Simulation summary

According to LDA, the Ge_In defect in MgIn2TiN4 (No. 187) (1/8 substitution) (remark: doubtful: it includes the strain energy of another functional's geometry) has a ΔE_sub of -0.33 eV.

At the LAK level, ScFeCl6 (No. 146) shows a largest atomic spin magnetic moment of 4.052 μ_B.

According to PBE, the (010) H-lanthanum orthoborate surface (No. 11) (t_film = 10.3 Å) has a VBM depth below vacuum of 6.39 eV.

At the HSE06 level, a nanosheet of ScBiSb2Se6 shows a theoretical largest spacing between adjacent energy levels near the Fermi level of 1.401 eV and a theoretical E_gap (HOMO-LUMO) of 1.401 eV.

At the PBEsol level, the neutral Va_P defect (8-fold site) in Cu4TiP2As2 (No. 123) (36-atom host supercell) shows a mean outward NN displacement Δr around the defect of -0.255 Å and a max. displacement of host atoms of 0.825 Å.

According to LAK, the neutral Va_Al defect (site 5 of 6) in ordered AlAs0.5Sb0.5 (No. 1) (24-atom host supercell, chemical potentials taken from the elemental phases) (remark: doubtful: it includes the strain energy of another functional's geometry) has an E_form of 2.94 eV.

According to r2SCAN+rVV10, the (11-20) Fe3Co2Ni surface (No. 164) (t_film = 4.0 Å) has a net magnetic moment μ of 2.25 μB/atom.

At the PBE level, the Mn_Ni defect (next to 12 Ni) in Fe2Ni3 (No. 166) (with 16.7% manganese) shows a unit-cell edge length a of 2.511 Å, a c-axis lattice parameter of 31.09 Å, an average distance from the impurity site to the 12 nearest atoms of 2.510 Å and a volumetric strain based on volume per atom of 0.468 %.

At the PBE level, the (100) cristobalite-type aluminium orthophosphate surface (No. 82) (t_film = 5.1 Å) shows a ⟨d_NN⟩ of 1.586 Å, an extent of the slab's atomic coordinates along the surface normal of 2.366 Å and a shortest interatomic distance d_min of 1.542 Å.

At the PBEsol level, the Ga_Co defect (next to 6 Co, 3 Fe and 3 Ni) in FeCo4Ni3 (No. 156) (with 25% gallium) shows a unit-cell edge length a of 2.513 Å, a c-axis lattice parameter of 15.90 Å, an average distance from the impurity site to the 12 nearest atoms of 2.512 Å and a volumetric strain based on volume per atom of 4.017 %.

According to PBEsol, the neutral Va_Zr defect in ordered Zr0.5Ti0.5N (No. 166) (32-atom host supercell) has a mean outward NN displacement Δr around the defect of 0.058 Å and a max. displacement of host atoms of 0.090 Å.

According to PBE, the Fe_Pt defect in Pt2Si3 (No. 194) (1/12 substitution) has a density of states within about 0.4 eV of the Fermi energy of 0.305 states/eV per atom.